Compound, Space group, Theory, Remark, Result
HgAl4As4Se, R3m, PBEsol, doubtful, mean electronic relative permittivity 10.08; long-wavelength refractive index (mean over directions) 3.174
Na2 S3 Se1 Ta2, P3m1, RPA@r2SCAN, -, formation energy -1.4 eV/atom